## InGaAl4N6 (P3m1)
DFT-PBEsol results
a: 3.186 Å
lattice parameter c: 15.56 Å
density ρ: 4.571 g/cm^3
mean nearest-neighbor separation: 1.914 Å
shortest Al–neighbor distance in the first coordination shell: 1.874 Å
distance from aluminum to the furthest atom in its first coordination sphere: 1.928 Å

## dinickel germanide (Ni2Ge) (P63/mmc, #194), P = 4.5 GPa
DFT (r2SCAN) results
a: 3.955 Å
lattice parameter c: 4.989 Å
density ρ: 9.336 g/cm^3
mean nearest-neighbor separation: 2.354 Å
measured: Ni2Ge (B8_1, P63/mmc) at ambient pressure: a = 3.934, c = 5.056 Å

## TiPtTe4 (P2/m, #10), P = 6 GPa
PBE+D3(BJ) results
a: 5.665 Å
b: 3.825 Å
lattice parameter c: 6.432 Å
density ρ: 8.979 g/cm^3
mean nearest-neighbor separation: 2.686 Å
shortest Te–neighbor distance in the first coordination shell: 2.661 Å

## ScSb3Se4Te2 (R3m), -0.5% biaxial strain in the (0001) plane
PBE+D3(BJ) results
a: 4.027 Å
lattice parameter c: 57.87 Å
density ρ: 6.017 g/cm^3
mean nearest-neighbor separation: 2.849 Å
shortest Sb–neighbor distance in the first coordination shell: 2.782 Å
distance from antimony to the furthest atom in its first coordination sphere: 3.041 Å

## ordered Mg0.5Zn0.5O (C2/m, #12)
DFT-PBEsol results
a: 9.951 Å
b: 3.002 Å
lattice parameter c: 5.183 Å
density ρ: 5.301 g/cm^3
mean nearest-neighbor separation: 2.108 Å

## PZT 50/50 (Pb2ZrTiO6) (Pmm2, #25)
DFT-PBE results
a: 4.035 Å
b: 7.987 Å
lattice parameter c: 4.450 Å
density ρ: 7.521 g/cm^3
mean nearest-neighbor separation: 2.044 Å

## BaSrRu2O6 (P4/mmm, #123), (001) plane strained biaxially by -3%
DFT-PBE results
a: 3.890 Å
lattice parameter c: 8.246 Å
density ρ: 6.960 g/cm^3
mean nearest-neighbor separation: 2.130 Å
shortest O–neighbor distance in the first coordination shell: 1.946 Å
distance from oxygen to the furthest atom in its first coordination sphere: 2.088 Å

## Cd3BiNAs2 (P-6m2), at 4.5 GPa
DFT (r2SCAN) results
a: 4.290 Å
lattice parameter c: 10.89 Å
density ρ: 6.794 g/cm^3
mean nearest-neighbor separation: 2.424 Å
shortest N–neighbor distance in the first coordination shell: 2.376 Å
distance from nitrogen to the furthest atom in its first coordination sphere: 2.477 Å